crystal & system & theory & remark & log10 of the uptake rate on Ru(0001) over that on hydroxylated SiC (150 °C) & log10 of the uptake rate on Ru(0001) over that on hydroxylated SiC (250 °C) & log10 of the uptake rate on Ru(0001) over that on hydroxylated SiC (350 °C) \\
\hline
bare Ru(0001) versus 4H-SiC(0001), with one OH on each top Si atom & initial uptake of bis(ethylcyclopentadienyl)ruthenium after the inhibitor aniline (100 Pa; a layer with a one-molecule gap in each cell wherever it stays), precursor at 10 Pa & transition-state theory on rev-vdW-DF2//r2SCAN+rVV10 (no better than guessing on published processes) & this method missed its lab check on sticking probabilities; first steps on ideal surfaces, not a film's selectivity; this approach missed its lab check on selectivity; uptake on Ru(0001) may be too high; uptake on hydroxylated SiC may be too high & 32.0 & 27.0 & 23.7 \\